| compound | space group | case | functional | remark | result |
|---|---|---|---|---|---|
| hydroxylated α-Al₂O₃(0001) with a bridging OH density of 15.3 nm⁻² | - | band of the Si-N stretch of N bonded to two C and Si (one mode per cell) at the reacting site after the step O-H* + SiMe2(NMe2)2 → O-SiMe2(NMe2)* + HNMe2, 1.4 nm² cell | rev-vdW-DF2 | such values missed their lab check in r2SCAN+rVV10; the product may have lower forms | harmonic wavenumber 598 cm-1 |
| hydroxyl-terminated hexagonal La₂O₃(0001) with a surface OH density of 10.0 nm⁻² | - | band of the O-H stretch of OH bonded to two La (mixed with the O-H stretch of OH bonded to three La; one mode per cell), 1.2 nm² cell | DFT (PBEsol) | such values missed their lab check in r2SCAN+rVV10; one of several forms of this termination | harmonic wavenumber 3680 cm-1 |
| NH₂/H-terminated AlN(101̄0) (one NH₂ on each surface Al, one H on each surface N) | - | band of the rock of NH2 bonded to Al (mixed with the wag of NH2 bonded to Al; the higher in wavenumber of 2 such; one mode per cell) at the reacting site after the step N-H* + HfCl4 → N-HfCl3* + HCl, 0.9 nm² cell | rev-vdW-DF2 | the product may have lower forms | harmonic wavenumber 781 cm-1 |
| beta-Si₃N₄ | - | P(Si)–P(Si), charge -2, C1 symmetry, local vibrational mode: the 2nd highest of 4 found about its light atoms, mostly of atoms other than the defect's P, in a phonon gap | HSE06 at r2SCAN's lattice | its lab check passed, but had no case like this; further local modes may be missing | harmonic wavenumber 827 cm-1 |
| Si(100)-(2×1) with 0.5 ML OH and 0.5 ML H (one of each on every dimer, OH all on one side of the row) | - | gain peak (mostly the O-H stretch of OH bonded to Si) in the infrared difference spectrum (after less before, reacting groups only, field normal to the surface, 20 cm-1 line width) of the step O-H* + MoO2Cl2 → O-MoO2Cl* + HCl, 1.2 nm² cell | r2SCAN+rVV10 | the product may have lower forms | harmonic wavenumber 3770 cm-1 |
| otherwise H-covered Si0.25Ge0.75(001)-2×1 | - | band of the antisymmetric Ge-H stretch of GeH3 bonded to Si (4 modes per cell) at the reacting site after the step Ge2H6(g) → GeH3* + GeH3* (at the two atoms of one dimer (bare Si and bare Si)), 2.5 nm² cell | DFT (PBEsol) | the product may have lower forms | harmonic wavenumber (intensity-weighted mean) 2079 cm-1 |
| α-quartz SiO₂ | P3₂21 | C(O)–Fᵢ, charge +1, C1 symmetry, local vibrational mode: the 2nd highest of 2, an asymmetric Si-C-Si stretch, in a phonon gap | HSE06 at r2SCAN's lattice | its lab check passed, but had no case like this | harmonic wavenumber 962 cm-1 |
| hydroxylated (1̄11) face of monoclinic-phase ZrO₂ with bridge-bonded OH at an areal density of 4.5 nm⁻² | - | band of the bend of OH bonded to Hf and Zr (the 2nd highest in wavenumber of 3 such; one mode per cell) at the reacting site after the step O-H* + HfCl4 → O-HfCl3* + HCl, 1.3 nm² cell | DFT (PBEsol) | such values missed their lab check in r2SCAN+rVV10; the product may have lower forms; less sure, as it couples to atoms that were held | harmonic wavenumber 581 cm-1 |
| ordered Hf₀.₅Zr₀.₅O₂ | Pc | Ta(Hf)–Hᵢ, polar orthorhombic phase, Hf and Zr in alternate (001) planes, charge 0, C1 symmetry, local vibrational mode: the 2nd highest of 3 | DFT (r2SCAN) | - | harmonic wavenumber 1268 cm-1; harmonic wavenumber (D in place of the defect's H) 930 cm-1 |
| clean GaN(0001)-2×2 with Ga adatoms | - | band of the bend of GaH bonded to three N (mixed with the wag of H bonded to two Ga; 2 modes per cell) at the reacting site after the step H2(g) → H* + H* (at an adatom and the nearest rest atom (bare Ga and bare Ga)), 1.0 nm² cell | rev-vdW-DF2 | the product may have lower forms; less sure, as it couples to atoms that were held | harmonic wavenumber (intensity-weighted mean) 562 cm-1 |
| gaseous OsF3⁻ | - | quintet, anion of: osmium trifluoride | ωB97X-D3(BJ) | - | harmonic wavenumber (mode 1 of 6 in ascending order) 166 cm-1; harmonic wavenumber (mode 2 of 6 in ascending order) 166 cm-1; harmonic wavenumber (mode 3 of 6 in ascending order) 167 cm-1; harmonic wavenumber (mode 4 of 6 in ascending order) 463 cm-1; harmonic wavenumber (mode 5 of 6 in ascending order) 574 cm-1; harmonic wavenumber (mode 6 of 6 in ascending order) 580 cm-1 |
| Ge(100)-(2×1) with 0.5 ML OH and 0.5 ML H (one of each on every dimer, OH all on one side of the row) | - | band of the Ge-O stretch of O bonded to Ge and Hf (mixed with the Hf-O stretch of O bonded to Ge and Hf; motion of the slab's own bonds; the lower in wavenumber of 2 such; one mode per cell) at the reacting site after the step O-H* + Hf(NMe2)4 → O-Hf(NMe2)3* + HNMe2, 1.3 nm² cell | r2SCAN+rVV10 | the product may have lower forms | harmonic wavenumber 335 cm-1; harmonic wavenumber with D in place of H 333 cm-1 |